formula	symmetry	functional	E$_{g}$ (r2SCAN+SOC) [eV]
Rb$_{4}$La$_{4}$Ta$_{6}$ReSbO$_{28}$	P1	r2SCAN with spin-orbit coupling	0.76